First-principles data

* As2SSe2 (space group R-3m), +3% biaxial strain in the (0001) plane, other dimensions held: CHGNet 0.3.0+D3(BJ) (machine-learned potential) (remark: without LO-TO splitting) highest phonon wavenumber at q = 0 (without LO–TO splitting) 226 cm⁻¹
* Pb6MgSe7 (space group I4/mmm): r2SCAN meta-GGA (remark: without LO-TO splitting) highest phonon wavenumber at q = 0 (without LO–TO splitting) 264 cm⁻¹
* triclinic Te2O3F2 (space group P-1, No. 2), +2% biaxial strain in the (001) plane: rVV10 (remark: without LO-TO splitting) highest phonon wavenumber at q = 0 (without LO–TO splitting) 666 cm⁻¹
* rhombohedral RbLaIn2Br6 (space group R3, No. 146): DFT (PBEsol) (remark: without LO-TO splitting) highest phonon wavenumber at q = 0 (without LO–TO splitting) 153 cm⁻¹